First-principles data

a free-standing (001) film of 6 cation layers cut from polar orthorhombic (Pca21) ZrO2, polar axis c, with 2 HF taken up on each face per 27 Å² cell, faces named by its polarization as cut | HSE06 on r2SCAN+rVV10 geometries (remark: not checked against measurements; the film left that phase as it relaxed, and what it became depends on the search) | excess energy per surface area (mean of both faces, relative to the crystal and free HF at 0 K): -1.089 J/m² | energy relative to the bulk monoclinic (P21/c) phase and free HF at 0 K: -239.6 meV per cation
free-standing HfO₂ slab (parent phase: monoclinic P21/c, orientation: (111), cation layers: 2), relaxed in-plane lattice parameters, as-cut surface areas, clean surfaces | HSE06 on r2SCAN+rVV10 geometries (remark: not checked against measurements; the film left that phase as it relaxed, and what it became depends on the search) | excess energy per surface area (mean of both faces, relative to the crystal): 0.899 J/m² | energy relative to the bulk monoclinic (P21/c) phase: 682.0 meV per cation | magnitude of the difference between its faces' vacuum levels: 0.00 eV
a free-standing (101) film of 8 cation layers cut from polar orthorhombic (Pca21) Hf0.5Zr0.5O2, polar axis c, Hf and Zr in alternate planes, with 2 × (O replaced by 2 F) on each face per 37 Å² cell | one-shot HSE06 on r2SCAN+rVV10 orbitals and geometries (remark: not checked against measurements; includes the effect of the field from its faces' net charge; it may have no barrier to the lower form; only metastable) | excess energy per surface area (mean of both faces, relative to the crystal and free HF and H2O at 0 K): -0.311 J/m² | energy relative to the bulk monoclinic (P21/c) phase and free HF and H2O at 0 K: -23.1 meV per cation | energy change from the bare film (per O replaced by 2 F, taking up HF and giving off H2O, negative if favorable): -2.428 eV